When polar orthorhombic (Pca21) HfO2 with Tb on 12.5% of the cation sites and compensating vacancies on 3.12% of the O sites (stress-free, one quasi-random Hf28Tb4O62 cell, single domain, axis 1 the long one and 3 along the polarization as counted from fluorite) is calculated with LDA (remark: not checked against measurements), the elastic constant C11 is 358 GPa, the elastic constant C22 is 392 GPa, the elastic constant C33 is 393 GPa, the elastic constant C23 is 141 GPa, the elastic constant C13 is 132 GPa and the elastic constant C12 is 160 GPa. We ran HSE06 on AlN (wurtzite), Ca content 25% and Ti content 25% of cation sites (zero stress, single Al24Ca12Ti12N48 SQS, monodomain state) (remark: not checked against measurements) and found that its elastic constant C11 is 251 GPa, its elastic constant C12 is 130 GPa, its elastic constant C13 is 114 GPa, its elastic constant C33 is 198 GPa and its elastic constant C44 is 80 GPa. We ran PBEsol on wurtzite Al0.75Sc0.25N with 8.33% Si on the cation sublattice and 8.33% C on the anion sublattice (zero stress, single Al32Sc12Si4C4N44 SQS, monodomain state) (remark: not checked against measurements) and found that its elastic constant C11 is 316 GPa, its elastic constant C12 is 150 GPa, its elastic constant C13 is 126 GPa, its elastic constant C33 is 220 GPa and its elastic constant C44 is 102 GPa. When wz-Al0.75Sc0.25N alloyed with As at an anion fraction of 2.08% (zero stress, single Al36Sc12N47As SQS, monodomain state) is calculated with HSE06 (remark: not checked against measurements), the elastic constant C11 is 325 GPa, the elastic constant C12 is 147 GPa, the elastic constant C13 is 124 GPa, the elastic constant C33 is 250 GPa and the elastic constant C44 is 104 GPa.